Calculated properties

At the transition-state theory on rev-vdW-DF2//r²SCAN+rVV10 level, the reaction Ru(C6H6)(chd·H)* + H2 → RuH(C6H6)(chd·H)* + H* (with that H on an atom that held the fragment, and then RuC12H16 leaves to the gas) on amorphous SiO2 with 4.1 OH per nm², carrying the product of O-H* + Ru(C6H6)(chd) → O-Ru(C6H6)(chd·H)* (1.45 nm² cell, gas at 10 Pa) (remark: not checked against measurements; a lower path may exist; one patch of a glass that a learned potential made; the precursor's own reaction is doubtful; the reference surface relaxed to a lower form; the slab has a lower form; with estimated vibrations) shows an Arrhenius activation energy for reaction from the adsorbed state (250 °C) of 0.77 eV, a log10 of the first-order rate constant for reaction of the adsorbed species, in s⁻¹, at 250 °C of 4.6, a common logarithm of the rate coefficient for the reverse process (per second) at 250 °C of 6.2 and a log10 of the reaction probability per surface collision at 250 °C of -8.9.
At the transition-state theory on r²SCAN+rVV10 level, the reaction [CH2O3S]H* + RuO4 → [CH2O3S]ORuO2(OH)* at a full inhibitor layer of methanesulfonic acid (bound by MeSO3H → CH3SO3* + ½ H2; 5.7 per nm²) on bare Ru(0001) slab (1.57 nm² surface unit cell, gas-phase pressure of 10 Pa) (remark: not checked against measurements; each molecule is taken to wait as the bound ion; the adsorbed precursor is ionized, so this holds only at about one per cell; with estimated vibrations) shows an Arrhenius activation energy for reaction from the adsorbed state (250 °C) of 1.30 eV, a log10(A / s⁻¹) for the reaction from the adsorbed state at 250 °C of 11.4 and a log10 of the first-order rate constant for reaction of the adsorbed species, in s⁻¹, at 250 °C of -1.1.
According to transition-state theory on optB88-vdW//r²SCAN+rVV10, the reaction WCl5 → WCl4* + Cl* at a full inhibitor layer of butanethiol (bound by BuSH → C4H9* + S* + ½ H2; 2.7 per nm²) on bare W(110) slab (1.48 nm² surface unit cell, gas-phase pressure of 10 Pa) (remark: not checked against measurements; from a constrained structure, not a true saddle; the adsorbed precursor is ionized, so this holds only at about one per cell; the inhibitors move aside, over an unknown barrier; the rate leaves out the wait in a deeper state, so may be far too fast; the top may be a constrained point on the way into the layer; with estimated vibrations) has an Arrhenius activation energy for reaction from the adsorbed state (400 °C) of 0.39 eV, a log10 of the first-order rate constant for reaction of the adsorbed species, in s⁻¹, at 400 °C of 9.3 and a log10 of the forward rate per site in s⁻¹ at 400 °C, ignoring the reverse reaction of 4.0.
According to transition-state theory on r²SCAN+rVV10, the reaction benzotriazole → C6H4N3* + H* (by N-H scission) on amorphous HfO2 with 6.7 OH per nm² (1.19 nm² cell, gas at 10 Pa) (remark: this method missed its lab check on sticking probabilities; one patch of a glass that a learned potential made) has an Arrhenius activation energy for reaction from the adsorbed state (250 °C) of 0.02 eV, a log10(A / s⁻¹) for the reaction from the adsorbed state at 250 °C of 12.7, a log10 of the first-order rate constant for reaction of the adsorbed species, in s⁻¹, at 250 °C of 12.5 and a log10 of the forward rate per site in s⁻¹ at 250 °C, ignoring the reverse reaction of 4.3.
At the transition-state theory on ωB97M-V//r²SCAN+rVV10 level, the reaction Ru(tmm)(CO)3 → Ru(tmm)(CO)2* + CO (Ru(tmm)(CO)3 = tricarbonyl(trimethylenemethane)ruthenium) at a full inhibitor layer of bis(dimethylamino)dimethylsilane (bound by SiMe2(NMe2)2 + H* → SiC4H12N* + C2H7N; 2.0 per nm²), less one molecule per cell, on β-Si<sub>3</sub>N<sub>4</sub>(0001) with surface group densities of 6.0 nm⁻² (OH) and 6.0 nm⁻² (NH) (1.50 nm² surface unit cell, gas-phase pressure of 10 Pa) (remark: not checked against measurements; the reference layer relaxed to a lower form; the slab has a lower form; with estimated vibrations) shows an Arrhenius activation energy for reaction from the adsorbed state (250 °C) of 1.54 eV, a log10 of the first-order rate constant for reaction of the adsorbed species, in s⁻¹, at 250 °C of -1.2, a common logarithm of the rate coefficient for the reverse process (per second) at 250 °C of 8.9 and a log10 of the reaction probability per surface collision at 250 °C of -12.4.
According to transition-state theory on r²SCAN+rVV10, the reaction [C2H3O2]* + Hf(MeCp)2Me(OMe) → Me* + [C2H3O2]Hf(MeCp)2(OMe)* (Hf(MeCp)2Me(OMe) = methoxo(methyl)bis(methylcyclopentadienyl)hafnium) at a full inhibitor layer of acetic acid (bound by AcOH → C2H3O2* + ½ H2; 6.7 per nm²), less one molecule per cell, on bare Cu(111) slab (1.48 nm² surface unit cell, gas-phase pressure of 10 Pa) (remark: not checked against measurements; an unconfirmed saddle; with estimated vibrations) has an Arrhenius activation energy for reaction from the adsorbed state (250 °C) of 1.16 eV, a log10(A / s⁻¹) for the reaction from the adsorbed state at 250 °C of 11.6, a log10 of the first-order rate constant for reaction of the adsorbed species, in s⁻¹, at 250 °C of 0.4, a common logarithm of the rate coefficient for the reverse process (per second) at 250 °C of -2.7 and a log10 of the reaction probability per surface collision at 250 °C of -12.0.
At the transition-state theory on rev-vdW-DF2//r²SCAN+rVV10 level, the reaction Mo(NMe2)4 → Mo(NMe2)3* + NMe2* (Mo(NMe2)4 = tetrakis(dimethylamido)molybdenum) at a full inhibitor layer of bis(dimethylamino)dimethylsilane (bound by SiMe2(NMe2)2 → SiC6H17N2* + ½ H2; 2.0 per nm²), less one molecule per cell, on bare Mo(110) slab (1.54 nm² surface unit cell, gas-phase pressure of 10 Pa) (remark: not checked against measurements; from a constrained structure, not a true saddle; the inhibitors move aside, over an unknown barrier; with estimated vibrations) shows an Arrhenius activation energy for reaction from the adsorbed state (250 °C) of 0.34 eV, a log10 of the first-order rate constant for reaction of the adsorbed species, in s⁻¹, at 250 °C of 9.8, a common logarithm of the rate coefficient for the reverse process (per second) at 250 °C of 6.8 and a log10 of the forward rate per site in s⁻¹ at 250 °C, ignoring the reverse reaction of 4.1.
At the transition-state theory on optB88-vdW//r²SCAN+rVV10 level, the reaction Mo(C6H6)2 → C12H11Mo* + H* (by C-H scission, on the surface's metal atoms) on clean TiN(100) (1.16 nm² surface unit cell, gas-phase pressure of 10 Pa) (remark: r2SCAN+rVV10 missed its lab check on sticking probabilities) shows an Arrhenius activation energy for reaction from the adsorbed state (250 °C) of 1.07 eV and a log10 of the first-order rate constant for reaction of the adsorbed species, in s⁻¹, at 250 °C of 2.1.